Computed values

At the a mean-field microkinetic model on optB88-vdW//rev-vdW-DF2 (worse than guessing on published processes) level, thermal ALD of ruthenium on (10-15)-oriented ruthenium by sequential exposure to Ru(acac)2(CO)2 and Al(CH3)3 (doses: 10 Pa for 2 s then 100 Pa for 10 s, with 5 s purges, acac: acetylacetonate) (remark: this model missed its lab check; every site acts as a step edge in the model; the precursor already loosens a ligand as it lands; the model has no sink for the precursor's carbon, so any that stays limits growth; no growth of Ru, with solid C favoured; that may be false, as this functional puts deposition too far uphill) shows a net areal density of Ru atoms added per cycle at 100 °C of 0.00 atoms/nm², a net areal density of Ru atoms added per cycle at 300 °C of 0.00 atoms/nm² and a net areal density of Ru atoms added per cycle at 400 °C of 0.00 atoms/nm².
According to r2SCAN+rVV10, an isolated slab with 6 metal-atom layers built from bulk ferroelectric Pca21 HfO2 in the (001) orientation (polarization along c, 1×2 surface cell, positive and negative polar surfaces bearing 2 OH⁻ and 2 H⁺ respectively, Mg-doped (1 on Hf sites, with 1 O vacancy, per 52 Å² cell), dopants in the surface cation layer on the negative side) (remark: not checked against measurements) has a solution energy (taking up rock-salt MgO and giving off monoclinic HfO2) of -0.194 eV per Mg.
According to r2SCAN with semicore states, an O atom (bonded to 3 In and 1 Zn at 1.92 to 2.23 Å) in In-Zn-O in the amorphous phase (In:Zn at. ratio 2:1) (quenched sample no. 2, free of defects) (remark: such values missed their lab check; a learned potential made the glass) has a C_Q (e²qQ/h) of ¹⁷O of -1.94 MHz.
According to r2SCAN+rVV10, SiMe3(OMe) adsorbed on α-cristobalite SiO2(101) with 4.9 single silanols per nm² (coverage 0.61 per nm², intact) has a shortest hydrogen bond donated by surface O-H groups, H···O distance of 1.61 Å, a largest Si-O bond length change upon adsorption of 0.027 Å, a largest C-O bond length change upon adsorption of 0.018 Å and a largest Si-C bond length change upon adsorption of -0.011 Å.
At the scalar-relativistic r2SCAN level, the Al–V pair (neutral atoms, isolated) (unrestricted formalism, lowest electronic state obtained) shows a ⟨S²⟩ value at R = 0.15 Å of 2.01, a ⟨S²⟩ value at R = 0.2 Å of 2.03, a ⟨S²⟩ value at R = 0.25 Å of 2.01, a ⟨S²⟩ value at R = 0.3 Å of 2.01, a ⟨S²⟩ value at R = 0.35 Å of 2.00 and a ⟨S²⟩ value at R = 0.4 Å of 2.01.
At the r2SCAN ΔSCF on r2SCAN+rVV10 geometries level, a surface Si atom (bonded to H and 2 Si, and to C of the adsorbate; 0.1 Å above the adsorbate-free surface's top heavy atom; one of 2 alike) beside reacted NiCp2 (inserted into a surface Si-Si bond) on hydrogen-passivated Si(100)-2×1 surface with a single H on every dimer atom (coverage 0.85 × 10¹⁴ cm⁻²) (remark: its lab check passed, but had no case like this; other products may be lower) shows a Si 2p3/2 core ionization energy (relative to the vacuum level of the surface with no adsorbate, calibrated using one experimental peak) of 104.18 eV, a XPS chemical shift of Si 2p3/2 from the substrate component of 0.34 eV, an initial-state component of the Si 2p3/2 binding energy shift with respect to the substrate line of -0.06 eV and a final-state relaxation term in BE(Si 2p3/2) − BE(substrate Si 2p3/2) of 0.40 eV.
At the RPBE//rev-vdW-DF2 level, SiClI2* dissociation to SiClI* + I* over the hexagonal MoSi2(10-11) surface with Si termination (remark: the surface itself rearranges) shows an energy barrier for the surface reaction from the adsorbed initial state of 0.07 eV.
At the B2GP-PLYP-D3(BJ)//ωB97X-D3(BJ) level, the gas-phase dissociative ionization e⁻ + Si(O)MeCl → SiOCl⁺ + CH3 + 2 e⁻ (remark: not checked against measurements) shows a 0 K thermochemical threshold energy of 12.84 eV.
According to GGA-PBEsol, Pca2₁ ZrO2 with 6.25% In on cation sites, compensated by vacancies on 1.56% of O sites ((001) film, in-plane biaxial strain -2%, a single quasi-random Zr30In2O63 configuration) (remark: not checked against measurements) has a ⟨ε^S⟩, static relative permittivity of 24.4, a static relative permittivity εr along the film normal at constant strain of 27.3, a mean optical dielectric constant of 5.46, a static dielectric constant for E ∥ a (long axis), clamped cell of 20.8, a strain-clamped static dielectric constant εbb of 25.2 and a static dielectric tensor component ε33 at fixed strain, with 3 along the polar axis c of 27.3.
At the r2SCAN+rVV10 level, the reaction O-H* + AlCl3 → O-AlCl2* + HCl (first ligand exchange) on hydroxylated monoclinic HfO2(-111), with 2.3 terminal OH and 2.3 bridging OH per nm² (1.31 nm² supercell) (remark: other bonds change too) shows a zero-point correction to the adsorption energy of the unreacted molecule of 0.07 eV and a reaction zero-point energy change ΔZPE (infinitely separated reactants to infinitely separated products) of -0.08 eV.
According to HSE06+rVV10 on r2SCAN+rVV10 geometries, one titanium atom on an unsupported, defect-free monolayer of InSe (adatom at its adsorption site, supercell with 64 sheet atoms) (remark: the spin state depends on the k-mesh) has an absolute HOMO level on the vacuum scale, atom side of -4.03 eV and a lowest unoccupied level relative to vacuum on the atom side of -3.85 eV.
At the r2SCAN+rVV10 level, an isolated slab with 5 metal-atom layers built from bulk ferroelectric Pca21 Hf0.5Zr0.5O2 in the (111) orientation (P ∥ c, alt. Hf/Zr planes, O swapped for 2 F on both sides, 1× per side per 45 Å²) (remark: not checked against measurements) shows an interlayer spacing between cation layers 1 and 2 (numbered from the positively polarized surface) of 2.916 Å, an interlayer spacing between cation layers 2 and 3 (numbered from the positively polarized surface) of 2.977 Å, an interlayer spacing between cation layers 3 and 4 (numbered from the positively polarized surface) of 2.978 Å and an interlayer spacing between cation layers 4 and 5 (numbered from the positively polarized surface) of 2.985 Å.
According to LAK, TaB in Cmcm (remark: not checked against measurements) has an areal ballistic conductance for transport normal to the (111) plane of 0.490 ×10¹⁵ S/m² and an orientation-averaged ballistic conductance per unit area of 0.510 ×10¹⁵ S/m².
According to r²SCAN, cleavage on the (111) plane of CdTe in F-43m (cut between atomic planes 2.84 Å apart, with Cd outermost on one side and Te on the other) has a cleavage stress σ at an opening of 0.15 Å (unrelaxed) of 4.24 GPa, a cleavage stress σ at an opening of 0.3 Å (unrelaxed) of 6.54 GPa, a cleavage stress σ at an opening of 0.45 Å (unrelaxed) of 7.64 GPa, a cleavage stress σ at an opening of 0.6 Å (unrelaxed) of 8.01 GPa, a cleavage stress σ at an opening of 0.64 Å (unrelaxed) of 8.02 GPa and a cleavage stress σ at an opening of 0.8 Å (unrelaxed) of 7.84 GPa.
At the B3LYP-D4/C-PCM with no outer waters level, the [Al(C4H3O6)(H2O)3] species in an aqueous medium (octahedral, singlet, ligand bound by 1 alcohol O and 2 carboxyl O, protonated at alcohol O; ligand, in any protonation state: L-tartrate) shows a largest harmonic wavenumber of 3814 cm⁻¹.
According to r²SCAN, an O atom (of a hydroxyl; neighbours Zn at 1.99 Å (which has 4 O), In at 2.12 Å (4 O), In at 2.54 Å (5 O); H at 0.968 Å; 0.97 Å from the defect) at an O vacancy holding two H (charge +2; as one H on metal and a hydroxyl; the missing O was bonded to 1 In and 3 Zn; nearest metals Zn at 1.9 Å, In at 1.9 Å, Zn at 2.0 Å, Zn at 3.1 Å and Zn at 3.2 Å) in low-density amorphous InGaZnO4 (4.75 g/cm³) (remark: not checked against measurements; a learned potential made the glass; without the cell's charged background, about 0.2 eV higher per unit of positive charge; with the core hole its sign may differ) has an initial-state O 1s core-level shift (CLS) from the mean O binding energy in the defect-free film of 1.50 eV and a defect-induced initial-state shift in the O 1s binding energy of the same atom of 1.88 eV.
According to r2SCAN + T-matrix and Boltzmann transport, the point defect As_Zr in monoclinic ZrO2 (defect charge -1, concentration 1e20 cm⁻³, carrier-phonon scattering not included) (remark: this method missed its lab check on dopants that give free carriers; the defect's scattering is probably a little low; the host's anharmonic force constants fit less well than usual) has a mean defect-induced phonon scattering rate at 1.5 THz of 0.95 ns⁻¹, a mean defect-induced phonon scattering rate at 2 THz of 3.3 ns⁻¹, a mean defect-induced phonon scattering rate at 3 THz of 26 ns⁻¹, a mean defect-induced phonon scattering rate at 4 THz of 62 ns⁻¹, a mean defect-induced phonon scattering rate at 6 THz of 82 ns⁻¹ and a mean defect-induced phonon scattering rate at 8 THz of 110 ns⁻¹.
According to RPBE//rev-vdW-DF2, the reaction SiCl2OCH3* → CH3O* + SiCl2* on Si-terminated NbSi2(10-12) (remark: not checked against measurements) has a reaction energy with each species adsorbed separately of 0.16 eV.
At the HSE level, an interstitial H atom close to the interface of a-Al2O3 with bixbyite-type In2O3(001) (4.9 Å from interface 2 in a-Al2O3, bonded to 1 O for q = +1 and to 2 Al for q = -1) (remark: one site in one model; one charge is only metastable; this method missed its lab check) shows a charge-transition level (+1/0) above the valence band edge of bixbyite In2O3 of 5.49 eV, a transition level below conduction band of bixbyite In2O3 (+1/0) of -2.88 eV, a defect level (+1/0) above EV of a-Al2O3 of 5.22 eV, an EC − Et (+1/0, a-Al2O3) of 0.22 eV, a charge-transition level (+1/-1) above the valence band edge of bixbyite In2O3 of 3.97 eV and a transition level below conduction band of bixbyite In2O3 (+1/-1) of -1.37 eV.
At the r2SCAN+rVV10//rev-vdW-DF2 level, the reaction SiCl4* → SiCl3* + Cl* on Rh(111) (remark: the same calculation in rev-vdW-DF2 missed its lab check; the saddle is mainly another motion than the bond's breaking; the slab's lower magnetic state isn't used) shows an energy barrier for the surface reaction from the adsorbed initial state of 0.25 eV and an Ea,app (from the gas-phase reactant) of -0.54 eV.
At the LAK on r2SCAN geometries level, an O atom (bonded to 2 In and 1 Ga; 1.62 Å from the defect) at interstitial H (charge -1; as a hydroxyl; nearest metals In at 2.4 Å, In at 2.6 Å, In at 2.7 Å, In at 2.8 Å and Ga at 3.1 Å) in In-Ga-O in the amorphous phase (In:Ga at. ratio 2:1) (remark: such values missed their lab check; a learned potential made the glass; metals trap two of the electrons, and in HSE06 such forms are almost never as stable as charge +1) shows a C_Q (e²qQ/h) of ¹⁷O of -2.78 MHz.
At the r2SCAN-D4//ωB97X-D3(BJ) level, the gas-phase ion-pair formation e⁻ + BMe → B⁺ + CH3⁻ + e⁻ (remark: not checked against measurements) shows a 0 K thermochemical threshold energy of 12.62 eV.
At the r²SCAN level, an O vacancy holding one H (charge 0; as H on metal; the missing O was bonded to 1 In, 2 Ga and 1 Zn; nearest metals Ga at 1.8 Å, Zn at 2.1 Å, In at 2.3 Å, Ga at 2.5 Å and Ga at 3.5 Å) in a-In–Ga–Zn–O with cation ratio In:Ga:Zn = 1:4:1 (remark: not checked against measurements; a learned potential made the glass; it may ionize in a larger cell; this form is never the stable one in HSE06) shows an RMS field spread σB of the whole In, Ga and H EPR hyperfine pattern about its center of gravity of 104.0 mT, a square root of the second central moment of the full EPR spectrum due to In, Ga and H hyperfine interactions without the nucleus contributing most of 36.7 mT and a spin delocalization (participation ratio, fraction of the ~170-atom cell) of 0.042.
At the rev-vdW-DF2 level, atomic H adsorbed on Ni/Si-terminated NiSi(111) precovered with 10.4 Si per nm² (1.16 nm² cell) (remark: this method missed its lab check on clean surfaces) shows a formation energy E_f with respect to gaseous H2 of -0.68 eV and a ΔE_ads relative to the clean surface (positive = weaker adsorption) of -0.07 eV.